Computed values

Crystal  Space group  Theory  Lattice vibrational free energy at 50 K [meV/atom]  Lattice vibrational free energy at 100 K [meV/atom]  Lattice vibrational free energy at 200 K [meV/atom]  Lattice vibrational free energy at 298 K [meV/atom]  Lattice vibrational free energy at 600 K [meV/atom]  Lattice vibrational free energy at 1000 K [meV/atom]
RuAsP  P2/m  r2SCAN  47  46  35  16  -85  -277
CuMgCoF$_{6}$  C2/c  r2SCAN+U  53  51  41  23  -74  -259
PtIn8O8  Fm-3m  r2SCAN  50  48  34  12  -95  -295
KAgO  I4/mmm  r2SCAN  38  33  13  -17  -150  -385
CuMgP$_{2}$O$_{7}$  P$\bar{1}$  r2SCAN  93  92  85  73  2  -142
YRh$_{2}$PtB  P4/mmm  r2SCAN  40  36  17  -11  -140  -368
SrIrIn$_{2}$  Cmcm  r2SCAN  19  12  -16  -56  -222  -503
Rb$_{2}$CaP$_{2}$O$_{6}$  R$\bar{3}$m  r2SCAN  73  70  57  37  -60  -243